crystal & case & theory & remark & energy relative to the polar orthorhombic Pca2_1 phase [meV per formula unit] \\
\hline
3.12 cat.% Gd + 3.12 cat.% Sc co-doped tetragonal Hf0.5Zr0.5O2 (P42/nmc) with compensating O vacancies on 1.56% of O sites & stress-free, one quasi-random Hf15Zr15GdScO63 cell & r²SCAN & the same calculation in r2SCAN+rVV10 missed its lab check; the tetragonal cell has distorted in this method & 21.8 \\
orthorhombic Pbca (antipolar) Hf0.5Zr0.5O2 doped with W at a 12.5% cation-site fraction, charge balanced by cation vacancies at a 6.25% cation-site fraction & stress-free, one quasi-random Zr14Hf12W4O64 cell & GGA-PBEsol & not checked against measurements; the polar phase is strongly distorted & 3.8 \\
nonpolar Pbcn phase of Hf0.5Zr0.5O2 with 6.25% cation-site V and 3.12% anion-site N substitution & stress-free, one quasi-random Hf15Zr15V2O62N2 cell & HSE06 on r2SCAN+rVV10 geometries & not checked against measurements & 5.1 \\
tetragonal (P42/nmc) ZrO2:Ba with Ba at a cation-site fraction of 6.25% and compensating V_O at an O-site fraction of 3.12% & stress-free, one quasi-random Zr30Ba2O62 cell & GGA-PBEsol & the same calculation in r2SCAN+rVV10 missed its lab check; the tetragonal cell is distorted, and is tetragonal only on average & -11.6 \\
P42/nmc tetragonal ZrO2 containing 3.12% silicon on the metal sites & stress-free, one quasi-random Zr31SiO64 cell & HSE06 on r2SCAN+rVV10 geometries & the same calculation in r2SCAN+rVV10 missed its lab check & -12.1 \\
6.25 cat.% Y + 3.12 cat.% Si co-doped tetragonal ZrO2 (P42/nmc) with compensating O vacancies on 1.56% of O sites & stress-free, one quasi-random Zr29Y2SiO63 cell & r2SCAN+rVV10 & this method missed its lab check & -30.9 \\
6.25 cat.% Gd + 6.25 cat.% Ga co-doped tetragonal ZrO2 (P42/nmc) with compensating O vacancies on 3.12% of O sites & stress-free, one quasi-random Zr28Gd2Ga2O62 cell & r²SCAN & the same calculation in r2SCAN+rVV10 missed its lab check & -26.6 \\
HfO2:Sc,Nb (12.5 and 12.5 cat%, respectively) in the monoclinic P21/c phase & stress-free, one quasi-random Hf24Sc4Nb4O64 cell & LDA & not checked against measurements & -49.7 \\
m-phase ZrO2 (P21/c), Si dopant at 3.12% of cation sites, non-charge-compensated O vacancies at 3.12% of O sites & stress-free, one quasi-random Zr31SiO62 cell & r²SCAN & not checked against measurements & -47.6 \\
monoclinic (P21/c) Hf0.5Zr0.5O2 with Gd on 6.25% and Sc on 6.25% of cation sites and compensating vacancies on 3.12% of O sites & stress-free, one quasi-random Hf14Zr14Gd2Sc2O62 cell & r²SCAN & not checked against measurements; the polar phase is strongly distorted & -33.7 \\
vacancy-compensated N-doped tetragonal ZrO2 (P42/nmc), with N on 3.12% of anion sites and vacancies on 1.56% of O sites & stress-free, Zr32O61N2 cell & LDA & the same calculation in r2SCAN+rVV10 missed its lab check & -6.0 \\
antipolar Pbca HfO2 co-doped with 12.5% Al and 6.25% Ti on the cation sublattice and charge-compensated by 3.12% vacancies on the O sublattice & stress-free, one quasi-random Hf26Al4Ti2O62 cell & r2SCAN+rVV10 & not checked against measurements; the polar phase is strongly distorted & 10.4 \\
non-polar orthorhombic (Pbcn) HfO2 with uncompensated vacancies on 4.69% of the O sites & stress-free, Hf32O61 cell & HSE06 on r2SCAN+rVV10 geometries & not checked against measurements & 38.1 \\
tetragonal (P42/nmc) HfO2 with Ce on 6.25% of the cation sites, with the dopants filling adjacent cation planes in turn, normal to the polar phase's c axis & stress-free, Hf30Ce2O64 cell & LDA & the same calculation in r2SCAN+rVV10 missed its lab check & 48.4 \\
tetragonal (P42/nmc) Hf0.5Zr0.5O2:Ba with Ba at a cation-site fraction of 3.12% and compensating V_O at an O-site fraction of 1.56% & stress-free, one quasi-random Zr16Hf15BaO63 cell & HSE06 on r2SCAN+rVV10 geometries & the same calculation in r2SCAN+rVV10 missed its lab check; the tetragonal cell is distorted, and is tetragonal only on average & 35.6 \\
antipolar orthorhombic (Pbca) ZrO2 with Al on 18.8% of the cation sites and compensating vacancies on 4.69% of the O sites & stress-free, one quasi-random Zr26Al6O61 cell & r²SCAN & not checked against measurements; the polar phase is strongly distorted & -6.1 \\